DFT results

cubic GaAs(100) covered by cubic LiBr(100), lattice match 2; r2SCAN+rVV10; work of separation 0.506 J/m²; shortest distance across 2.73 Å; interface dipole -0.492 eV